C2LiO6V in R-3 was studied in r2SCAN meta-GGA, where its cell length a equals 4.618 angstrom, its c lattice constant equals 14.91 angstrom, its D_calc equals 3.218 g/cc and its mean nearest-neighbor separation equals 1.446 angstrom.
Within DFT-LDA, Al3AsP2 in C2/c (remark: doubtful: it includes the strain energy of another functional's geometry) is found to have a formation enthalpy of -0.35 eV atom⁻¹.
GeMnO8Sb2 in Cmmm was studied in HSE06 hybrid DFT (remark: not the ground state), where its magnetization M equals 0.42 Bohr magnetons per atom.
TaTi4V2W2 in C2/m was studied in DFT (PBEsol) (remark: without LO-TO splitting), where its top zone-centre optical mode equals 264 cm-1.
Within HSE06 hybrid DFT, Ba3N3Si in R-3 is found to have a cell volume per atom of 22.2 Å³/atom.
SnC2N4 in Pn-3m was studied in WC (remark: doubtful), where its me* equals 1.40 m_e.
Mg2Y3 in P4/mmm (at 3 GPa) was studied in HSE06 hybrid DFT, where its DOS within ~0.2 eV of EF equals 0.796 states/eV per atom.
Al3Ga3Ir2Rh4 in Pmmm was studied in HSE06 hybrid DFT, where its cell volume per atom equals 13.4 Å³/atom.